Simulation summary

Crystal	Space group	Case	Method	Remark	Result
Si dangling bond (backed by three O) with added H near the interface of SiO2 on Si(001) (model 4)	-	depth in a-SiO₂ = 3.8 Å, relative to interface 1	HSE06 hybrid DFT	one site in one model	net spin magnetic moment in charge state 0 0.00 μB
Mg-doped m-ZrO₂ (P21/c), 3.12 cat% Mg, with 1.56% compensating O vacancies	-	unstressed, disorder represented by a single Zr₃₁MgO₆₃ quasirandom cell	HSE06 hybrid DFT	-	εr^S (static, mean) 18.9; lowest principal low-frequency permittivity at constant strain, electronic plus ionic 16.2; middle principal static relative permittivity at fixed strain 19.6; largest principal static dielectric constant at fixed strain 20.9
wurtzite AlN with Ca on 16.7% of the cation sites and Sn on 16.7% of the cation sites	-	stress-free, one quasi-random Al32Ca8Sn8N48 cell	r2SCAN meta-GGA	the same calculation in r2SCAN+rVV10 missed its lab check	square of the thickness-mode electromechanical coupling factor kt 6.3 %
osmium	No. 194	Mo replacing Os at the I2 fault, (0001) plane,	r2SCAN meta-GGA	this method missed its lab check; the reference site may not be converged	change in fault energy per 1% of sites, estimated for a dilute random solid solution -0.2 mJ/m²
nitrogen adatom on unpassivated Si(100) with dimers buckled in a p(2×2) pattern	-	adsorbate density 0.85 nm^-2	HSE06-D3//r2SCAN+rVV10	the same calculation in r2SCAN+rVV10 missed its lab check	binding energy to the surface (negative if bound) -5.12 eV; adsorption energy using one-half the total energy of free N₂ as the zero -0.22 eV
cubic boron nitride	-	N vacancy, lowest-energy configuration for each charge state	HSE06 hybrid DFT	not checked against measurements	ΔE^f (q = 0, hydrostatic, ΔV/V0 = -1.5%) -54 meV; ΔE^f (q = 0, hydrostatic, ΔV/V0 = +1.5%) 43 meV; change in defect formation energy at -2% biaxial strain in the (001) plane, most favorable orientation, charge state 0 -488 meV; ΔE_form (-1% strain, uniaxial stress ∥ [110], q = 0, most stable orientation) -118 meV; ΔE_form (+1% strain, uniaxial stress ∥ [110], q = 0, most stable orientation) -29 meV
amorphous InGaZnO₄ (a-InGaZnO₄)	-	O atom (neighbours Ga at 1.79 Å (which has 3 O), In at 2.08 Å (5 O), In at 2.21 Å (6 O); 2.58 Å from the defect) at an O vacancy (charge +1; the missing O was bonded to 1 In, 1 Ga and 1 Zn; nearest metals Ga at 1.8 Å, In at 2.1 Å, Zn at 2.7 Å, Zn at 3.0 Å and Ga at 3.4 Å)	r2SCAN meta-GGA	a learned potential made the glass; this form is never the stable one in HSE06	s-projected atomic spin population (PAW sphere) 0.007 electrons; p component of the local spin magnetization in the PAW sphere 0.078 electrons
the gas-phase protolysis Ir(MeCp)(cod) + HI → Ir(cod)I + MeCpH	-	MeCpH: 1-methylcyclopentadiene, cod: 1,5-cyclooctadiene	ωB97M-V//ωB97X-D3(BJ)	this method missed its lab check on activation energies; the saddle lies below the separated products	enthalpy barrier at 298 K with respect to the free reactants on the singlet potential energy surface 64.3 kJ/mol
gas-phase reaction BMe2(OMe) → BMe(OMe) + Me	-	-	ωB97M-V//PBE0-D3(BJ)	not checked against measurements	BDE at 298 K 437.0 kJ/mol; Gibbs free energy change of the reaction at 298 K and 1 bar 388 kJ/mol; Gibbs free energy change of the reaction at 500 K and 1 bar 354 kJ/mol; Gibbs free energy change of the reaction at 700 K and 1 bar 321 kJ/mol
non-crystalline Al₂O₃ carrying 7.2 fluorine atoms per nm² of surface	-	N atom (bonded to 2 C, and to Al of the surface) of intact adsorbed pyridine, 0.90 nm⁻² coverage	r2SCAN ΔSCF on r2SCAN+rVV10 geometries	its lab check passed, but had no case like this; one small patch, and a learned potential made the glass; the surface is metastable, as it has a lower form	N 1s BE (vs. E_vac of the adsorbate-free surface, one-point calibration to experiment) 406.74 eV
dissociative electron attachment to gas-phase NbF₂Cl₃ yielding Cl⁻ and NbF₂Cl₂	-	-	r2SCAN-D4//ωB97X-D3(BJ)	not checked against measurements	thermochemical onset at 0 K -0.07 eV
methylated a-SiO₂ representing SiOCH, with surface densities of 2.8 nm⁻² for Si-CH₃ and 1.4 nm⁻² for OH	-	reaction O-H* + Ru(PhEt)(Et-chd) → O-Ru(PhEt)(Et-chd·H)* (Ru(PhEt)(Et-chd) = (1-ethyl-1,4-cyclohexadiene)(ethylbenzene)ruthenium) at a full inhibitor layer of acetic acid (bound by AcOH + OH* → C2H3O2* + H2O; 0.7 per nm²), in-plane cell area 1.45 nm²	HSE06-D3(BJ)//r2SCAN+rVV10	not checked against measurements; crowded by its periodic images; one patch of a glass that a learned potential made; the slab may have a lower form	energy barrier with respect to the adsorbed state 2.05 eV